{"formula": "diamond cubic silicon", "sg": "Fd-3m", "case": "complex formed by an interstitial nitrogen atom and substitutional sulfur, charge 0, spin 1/2, about Cs symmetry, nucleus: Si with 4 Si at 2.36 to 2.37 Å, 3.8 Å from the atom with the most spin, mean of 2 alike", "xc": "r2SCAN on HSE06 geometries", "remark": "the cell is far too small for this state", "net spin on the atom (in its Voronoi cell) [electrons]": 0.015}
{"formula": "monoclinic hafnium oxide", "case": "complex formed by an interstitial hydrogen atom and an indium-for-hafnium substitution, charge -1, spin 1/2, about C1 symmetry, nucleus: Hf with 7 O at 2.07 to 2.25 Å, 3.2 Å from the atom with the most spin", "xc": "HSE06", "remark": "this charge is never the stable one", "net spin on the atom (in its Voronoi cell) [electrons]": 0.160, "net s spin on the atom (in its PAW sphere) [electrons]": 0.001, "net p spin on the atom (in its PAW sphere) [electrons]": 0.003, "net d spin on the atom (in its PAW sphere) [electrons]": 0.132}
{"formula": "4H-SiC", "sg": "P63mc", "case": "B on Si's site next to Mg on Si's site, 4H polytype, charge 0, spin 3/2, on the quasi-cubic site of Si and the quasi-cubic site of Si, about C1 symmetry, nucleus: Si with 4 C at 1.85 to 1.88 Å, 5.08 Å from the atom with the most spin", "xc": "HSE06", "remark": "the ground state is unsure", "net spin on the atom (in its Voronoi cell) [electrons]": 0.001, "net s spin on the atom (in its PAW sphere) [electrons]": -0.003, "net p spin on the atom (in its PAW sphere) [electrons]": -0.005, "net d spin on the atom (in its PAW sphere) [electrons]": 0.009}
{"formula": "diamond-cubic germanium", "case": "interstitial manganese atom, at the measured lattice, charge +2, spin 5/2, about Td symmetry, nucleus: Ge with 4 Ge at 2.44 to 2.45 Å, 5.02 Å from the atom with the most spin, mean of 4 alike", "xc": "DD-PBE0 on HSE06 geometries", "net spin on the atom (in its Voronoi cell) [electrons]": 0.021}
{"formula": "ordered Hf0.5Zr0.5O2", "sg": "Pc", "case": "complex formed by a fluorine-for-oxygen substitution and a fluorine-for-oxygen substitution, polar orthorhombic phase, Hf and Zr in alternate (001) planes, charge -1, spin 1/2, on the O site with 1 Hf and 2 Zr at a mean 2.11 Å and the O site with 1 Hf and 2 Zr at a mean 2.11 Å, about C1 symmetry, nucleus: Zr with 6 O at 2.09 to 2.55 Å and 1 F at 2.14 Å, 3.31 Å from the atom with the most spin", "xc": "r2SCAN on HSE06 geometries", "remark": "this charge is never the stable one", "net spin on the atom (in its Voronoi cell) [electrons]": 0.179}
{"formula": "hafnium silicate (HfSiO4)", "sg": "I41/amd", "case": "nickel-for-hafnium substitution, charge -1, spin 3/2, about Cs symmetry, nucleus: Hf with 8 O at 2.10 to 2.29 Å, 3.5 Å from the atom with the most spin, mean of 2 alike", "xc": "PBEsol on HSE06 geometries", "net spin on the atom (in its Voronoi cell) [electrons]": 0.003}
{"formula": "zinc-blende gallium phosphide", "case": "hafnium-for-gallium substitution, charge 0, spin 1/2, about D2 symmetry, nucleus: P with 4 Ga at 2.35 to 2.36 Å, 5.99 Å from the atom with the most spin, mean of 4 alike", "xc": "r2SCAN on HSE06 geometries", "net spin on the atom (in its Voronoi cell) [electrons]": 0.008}
{"formula": "hexagonal La2O3", "sg": "P-3m1", "case": "Hf on La's site next to interstitial O, charge +2, spin 1/2, about C1 symmetry, nucleus: La with 8 O at 2.34 to 3.14 Å, 4.88 Å from the atom with the most spin", "xc": "HSE06", "net spin on the atom (in its Voronoi cell) [electrons]": 0.002, "net p spin on the atom (in its PAW sphere) [electrons]": 0.002}